DFT results

* Hf2PtS3Se3 (Cm, #8), 2D slab, 2-layer: rVV10 calculated minimum direct band gap 0.910 eV